Calculated properties

C-doped Σ13 (510)[001] symmetric tilt grain boundary of bcc W, areal solute density 1.3 atoms/nm² | RPBE (remark: the same calculation in r2SCAN missed its lab check) | segregation energy from its most stable site in bulk W (negative if bound) (most stable site) -2.76 eV